Crystal & Space group & Case & Method & Remark & Result \\
\hline
mercury zinc antimonide HgZnSb & P4/nmm, tetragonal & - & DFT-LDA & - & theoretical band gap E$_{g}$ 0.00 eV \\
orthorhombic Sn$_{2}$Ni$_{3}$ & - & (001) biaxial strain, ε = +1% & GGA-PBEsol & - & electronic DOS in a window of about ±0.4 eV centered on the Fermi energy 0.556 states/eV per atom; E$_{strained}$ − E$_{unstrained}$ 2.425 meV/atom; average in-plane stress (σ$_{xx}$ + σ$_{yy}$)/2 (tensile > 0) 2.583 GPa \\
barium lead titanium oxide BaPbTi$_{2}$O$_{6}$ & Fm$\bar{3}$m, cubic & - & PBE+rVV10L & - & theoretical minimum direct band gap 1.897 eV \\
Sn$_{3}$Ge$_{3}$N$_{8}$ & C2, monoclinic & under uniaxial strain of +1% in the [100] direction, other dimensions fixed & r2SCAN meta-GGA & doubtful & m$_{h}$* (harmonic average over directions) 1.553 m_e \\
SnMg$_{2}$SiO$_{6}$ & R3, rhombohedral & (10$\bar{1}$0) biaxial strain, ε = +2.25% & rigid-ion Morse (force field) & - & E$_{strained}$ − E$_{unstrained}$ 8.475 meV/atom; average in-plane stress (σ$_{xx}$ + σ$_{yy}$)/2 (tensile > 0) 5.438 GPa \\
InN & P-6m2 & - & GFN1-xTB (tight binding) & doubtful: the cell is unstable against strain in DFT & shear modulus (VRH average) 23.19 GPa; Young's modulus (Voigt–Reuss–Hill average) 64.81 GPa; Poisson's ratio from the Hill-averaged bulk and shear moduli 0.398 \\
titanium carbide Ti$_{8}$C$_{5}$ & R$\bar{3}$m, rhombohedral & (0001) biaxial strain, ε = -3.6% & r2SCAN meta-GGA & - & electronic DOS in a window of about ±0.4 eV centered on the Fermi energy 0.475 states/eV per atom \\
Hf4C3N & Pm-3m & - & GGA-PBEsol & - & electronic DOS in a window of about ±0.2 eV centered on the Fermi energy 0.173 states/eV per atom; shear modulus (VRH average) 204.8 GPa; Young's modulus (Voigt–Reuss–Hill average) 488.9 GPa; c$_{11}$ 579.4 GPa; c$_{12}$ 108.8 GPa; c$_{44}$ 186.7 GPa \\